Compound, Symmetry, System, Functional, Result
La3ScO6, P3m1, -, PBE, formation energy per atom -3.37 eV/atom
HfVO4, P-42_1m, "biaxial ε_∥ = -1%, (001) plane", PBEsol, a 4.636 Å; c 6.134 Å; mass density 7.390 g/cm³; nearest-neighbor distance averaged over all atoms 1.938 Å; shortest Hf–X distance (X in the first shell) 2.035 Å; maximum first-shell Hf–neighbour separation r_max 2.108 Å
Ge3Si, R3m, -, PBE, formation energy per atom 0.02 eV/atom
In3AlGa2N6, P31m, -3% uniaxial strain along [0001], GFN1-xTB (tight binding), energy relative to the unstrained structure 5.437 meV atom⁻¹; uniaxial tensile stress (negative in compression) -3.819 GPa